First-principles data

formula & case & theory & remark & C 1s binding energy (referenced to the vacuum level of the adsorbate-free surface, calibrated to one measured line) [eV] \\
\hline
α-cristobalite SiO2(101) slab with single (Q3) silanols at a coverage of 4.9 nm⁻² & C atom (in C4H13HfN2O; bonded to 3 H and N; C-N 1.45 Å) of the adsorbed product of the step O-Hf(C5H5)(NMe2)2* + H2O → O-Hf(NMe2)2(OH)* + CpH (earlier: HfCp(NMe2)3 binds at O-H and loses NMe2 as HNMe2), surface concentration Γ = 0.61 nm⁻² & HSE06 ΔSCF on r2SCAN+rVV10 geometries & its lab check passed, but had no case like this; the product may have lower forms & 291.54 \\